r2SCAN meta-GGA run on (1-10) triclinic AlF12Mn2Na5 surface (P-1) finished: surface energy = 0.49 J/m²
r2SCAN meta-GGA run on (010) orthorhombic S5SnY2 surface (Imm2) finished: surface energy = 0.12 J/m²
r2SCAN meta-GGA run on (112) orthorhombic TaW3 surface (Immm) finished: surface energy = 3.38 J/m²
r2SCAN meta-GGA run on Y2Zr3Ru2 (C2/c), (311) surface finished: surface energy = 1.35 J/m²
r2SCAN meta-GGA run on (100) tetragonal InO6SnTa surface (P42nm) finished: surface energy = 1.29 J/m²
r2SCAN meta-GGA run on (011) orthorhombic NaNbO3 surface (Pmc21) finished: surface energy = 0.85 J/m²
r2SCAN meta-GGA run on (0001) hexagonal N10Sc7TaTi2 surface (P63/mmc) finished: surface energy = 3.32 J/m²
r2SCAN+rVV10 run on (110) tetragonal Cd2MgSb6 surface (I4122) finished: surface energy = 0.48 J/m²
r2SCAN meta-GGA run on (011) orthorhombic S2Sc2Se surface (Immm) finished: surface energy = 0.41 J/m²
r2SCAN meta-GGA run on (112) scheelite-type O4RbTc surface finished: surface energy = 0.19 J/m²
r2SCAN meta-GGA run on (101) monoclinic Ir5Li3NiZn surface (Cm), without spin polarization finished: surface energy = 1.93 J/m²
r2SCAN meta-GGA run on (01-15) rhombohedral B4CLuTi2 surface (R-3m) finished: surface energy = 2.77 J/m²